Calculations on α-quartz silicon dioxide with MACE-MPA-0 (machine-learned potential) yield an E − E(P41212) of 8.87 meV/atom.